Calculations on tetragonal Ge1 Ni2 Si1 Yb1 (space group I4mm) ([100], [001] shear strain component = +4.5%) with PBE yield an average distance from each atom to its closest neighbor of 2.446 Å, a smallest first-neighbour distance of silicon of 2.279 Å and a first-shell Si bond distance (max.) of 2.527 Å.
With LDA, we obtain for orthorhombic O6 Pb1 Sr1 Zr2 (space group Pmm2) (remark: doubtful) an average distance from each atom to its closest neighbor of 2.131 Å.
Calculations on tetragonal Ag1 Cs1 F3 (space group I4/mcm) ((001) biaxial strain, ε_∥ = +2.4%, ε_⊥ = 0) with r2SCAN yield an average distance from each atom to its closest neighbor of 2.322 Å, a smallest first-neighbour distance of cesium of 3.171 Å and a first-shell Cs bond distance (max.) of 3.243 Å.
Calculations on monoclinic Co5 Pd2 (space group C2/m) ((100) biaxial strain, ε_∥ = +3%, ε_⊥ = 0) with PBEsol yield an average distance from each atom to its closest neighbor of 2.491 Å, a smallest first-neighbour distance of cobalt of 2.423 Å and a first-shell Co bond distance (max.) of 2.883 Å.
With PBEsol, we obtain for orthorhombic Ca2 O9 Sr1 Ti3 (space group Amm2) (-4.5% strain along the [100] axis, no transverse cell relaxation) an average distance from each atom to its closest neighbor of 1.964 Å, a smallest first-neighbour distance of calcium of 2.392 Å and a first-shell Ca bond distance (max.) of 2.852 Å.
With r2SCAN, we obtain for rhombohedral Cd2 Ge1 O6 Si1 (space group R3) (+2.4% strain along the [0001] axis, no transverse cell relaxation) an average distance from each atom to its closest neighbor of 1.899 Å, a smallest first-neighbour distance of cadmium of 2.197 Å and a first-shell Cd bond distance (max.) of 2.203 Å.
Calculations on VW2 (space group Fmmm) (+1.6% biaxial strain in the (001) plane, other dimensions held) with PBEsol yield an average distance from each atom to its closest neighbor of 2.646 Å, a smallest first-neighbour distance of tungsten of 2.646 Å and a first-shell W bond distance (max.) of 3.173 Å.
With PBE, we obtain for tetragonal Cu1 La1 O1 Se1 (space group P4/nmm) ((001) biaxial strain, ε_∥ = +2%, ε_⊥ = 0) an average distance from each atom to its closest neighbor of 2.478 Å, a smallest first-neighbour distance of selenium of 2.551 Å and a first-shell Se bond distance (max.) of 2.551 Å.
With r2SCAN, we obtain for rhombohedral Ge1 Ni4 Si3 (space group R3) ((0001) biaxial strain, ε_∥ = +2.4%, ε_⊥ = 0) an average distance from each atom to its closest neighbor of 2.374 Å, a smallest first-neighbour distance of germanium of 2.410 Å and a first-shell Ge bond distance (max.) of 2.533 Å.
With r2SCAN, we obtain for monoclinic C2 V1 Zr1 (space group C2/m) (+1.6% strain along the [100] axis, no transverse cell relaxation) an average distance from each atom to its closest neighbor of 2.189 Å, a smallest first-neighbour distance of carbon of 2.163 Å and a first-shell C bond distance (max.) of 2.344 Å.
With PBEsol, we obtain for tetragonal As1 Cu2 P1 Re2 (space group P4mm) (fixed Cu2Mn2PAs cell) an average distance from each atom to its closest neighbor of 2.348 Å and a d_avg (Re site to first-shell neighbours) of 2.699 Å.
With PBE, we obtain for HfWO5 (space group Pmc21) (on the lattice of TiWO5) an average distance from each atom to its closest neighbor of 1.870 Å and a mean Hf-site bond distance (CN = 5) of 2.024 Å.